Calculated properties

* interstitial H in amorphous In2O3, 180-atom sample no. 1: HISS (remark: a learned potential made the glass; not checked against measurements) charge transition level ε(+1/-1) below the CBM using the lowest-energy site of each charge state (-1 state restricted to the hydride) -1.07 eV, energy of the conduction band minimum relative to the (+1/-1) transition level, between each charge state's most favourable site -0.81 eV
* amorphous SiO₂ surface at a coverage of 4.1 OH per nm², C atom (in a molecule with no bond to the surface; bonded to H, 2 C and Mo; one of 12 alike) of intact adsorbed Mo(C6H6)2, adsorbed at an areal density of 0.69/nm²: r2SCAN ΔSCF on r2SCAN+rVV10 geometries (remark: not checked against measurements; one small patch, and a learned potential made the glass; the surface is metastable, as it has a lower form) core-level C 1s binding-energy shift (relative to C bonded to H, 2 C and Mo in gaseous Mo(C6H6)2) 0.12 eV, initial-state part of the C 1s shift (relative to C bonded to H, 2 C and Mo in gaseous Mo(C6H6)2) 0.70 eV, final-state (screening) part of the C 1s shift (relative to C bonded to H, 2 C and Mo in gaseous Mo(C6H6)2) -0.58 eV
* monoclinic HfO2 (P21/c), In on Hf's site, charge 0, spin 1/2, about C1 symmetry, nucleus: Hf with 7 O at 2.05 to 2.25 Å, 2.11 Å from the atom with the most spin: hybrid DFT (HSE06) (remark: a lower, rearranged state exists; the isotropic part lacks core polarization) ¹⁷⁷Hf isotropic hyperfine parameter a_iso -15.9 MHz, ¹⁷⁷Hf anisotropic hyperfine parameter b (A∥ = a + 2b) -0.65 MHz
* InGaZnO4 (P2/m), vacancy of In next to a vacancy of O, with its cations ordered, on the In site with 6 O neighbours at a mean 2.19 Å and the O site with 3 In + 1 Zn neighbours at a mean 2.12 Å, net spin 2 μB at charge +1 and 1 μB at charge 0: HISS (remark: one charge is never the lowest (negative U); such barriers missed their lab check, and real ones can be far lower) electron capture barrier from Marcus theory (initial charge state +1) 0.41 eV, classical barrier for hole capture at charge state 0 (configuration-coordinate diagram) 0.04 eV, hole capture barrier from Marcus theory (initial charge state 0) 0.04 eV
* clean p(2×2)-reconstructed Ge(100) surface with asymmetric (buckled) dimers after uptake of 3.1 F atoms/nm², reaction HF(g) → F(surface) + 1/2 H2(g), A = 1.28 nm² per surface cell: r2SCAN+rVV10 (remark: this method missed its lab check on metals) avg. reaction energy, zero to current coverage -0.97 eV
* a-Si₃N₄ slab terminated by NH₂ (4.3 nm⁻²) and NH (4.3 nm⁻²), HfI4 adsorbed on a full inhibitor layer of acetic acid (bound by AcOH + NH2* → C2H3O2* + NH3; 4.3 per nm²), surface cell area 1.16 nm², p = 10 Pa: transition-state theory on rev-vdW-DF2//r2SCAN+rVV10 (remark: not checked against measurements; one patch of a glass that a learned potential made; the slab has a lower form; with estimated vibrations) log10(equilibrium coverage) of the molecularly adsorbed species at 250 °C, as a fraction of sites and with reactions neglected -4.9
* bare Ru(0001), reaction [C4H9O3P]H* + HfCp(NMe2)3 → [C4H9O3P]Hf(C5H5)(NMe2)2* + HNMe2 (HfCp(NMe2)3 = (cyclopentadienyl)tris(dimethylamido)hafnium) at a full inhibitor layer of butylphosphonic acid (bound by BuPO3H2 → PC4H10O3* + ½ H2; 5.7 per nm²), less one molecule per cell,, 1.57 nm² cell: r2SCAN+rVV10 (remark: not checked against measurements; a spectator ligand has slipped on or left its metal; the reference layer relaxed to a lower form) adsorbed-product state energy with respect to the isolated reactants 1.32 eV
* gas-phase reaction SiH3Cl → SiH2Cl + H: a collision-limit estimate on CCSD(T)//PBE0-D3(BJ) with Lindemann falloff (remark: not checked against measurements) log10 of the upper-bound first-order rate constant (s⁻¹) at 300 °C under 100 Pa of N₂ -20.9
* the aqueous cleavage of the Si-O bond of Si(OH)2-O in the ring Si(OH)2O(Si(OH)2O) (a cluster model of strained SiO2) by H3PO4, 3 further explicit waters, etchant at 1 mol/L, associative path: LC-ωPBE-D3(BJ)/SMD//B3LYP-D4 (remark: this method missed its lab check; in ωB97M-V/SMD it lies below a neighboring minimum, so is no barrier from that side; a structure keeps a stray imaginary mode) relative Gibbs energy of TS1 (Si-O formation, 25 °C, separated reactants taken as zero) 19.3 kJ/mol
* the gas-phase dissociative electron attachment e⁻ + Sn(OMe)2 → Sn(OMe) + OCH3⁻: PBE0-D3(BJ)//ωB97X-D3(BJ) (remark: not checked against measurements) thermodynamic threshold (T = 0 K) 1.96 eV
* Ti(NMe2)4 adsorbed on Si0.5Ge0.5(100)-(2×1), with one Cl on each dimer atom, associative (non-dissociative) adsorption at 0.82 nm⁻²: rev-vdW-DF2//r2SCAN+rVV10 (remark: not checked against measurements; the gap nearly closes, so it's sensitive to the cell and method; one random arrangement of the alloy; at best metastable, as a reacted form is lower in r2SCAN+rVV10) Ead (negative values indicate attraction to the surface) -0.55 eV
* fluorine substituting for oxygen in amorphous indium gallium zinc oxide (In:Ga:Zn = 1:3:2), O site, original bond lengths Ga–O 1.79 Å, Zn–O 1.94 and 2.10 Å, In–O 2.41 Å, EF at the CBM, referenced to ½F₂ and ½O₂: DFT (r2SCAN) (remark: a learned potential made the glass; not checked against measurements; one site in one model; the ion has left its site, so it's more like an interstitial near a neutral vacancy) E^f (q = -1) 0.22 eV